According to HSE06, Cr$_{W}$ in W$_2$B (I4/mcm) (1 in 16) has a mean density of states in a window of roughly ±0.4 eV centred on E$_F$ of 0.399 states/eV per atom. According to r²SCAN+SOC, Mg$_2$Ga$_5$ (I4/mmm) has a mean density of states in a window of roughly ±0.4 eV centred on E$_F$ of 0.228 states/eV per atom.